Calculated properties

DFT-HSE06 gives Ba$_3$Mg$_3$SbAs$_2$H$_3$ (R3, #146) (remark: doubtful: it includes the strain energy of another functional's geometry) a BaMgAsH–BaMgSbH mixing energy (P3m1 endmembers as reference) of 3.523 meV per atom.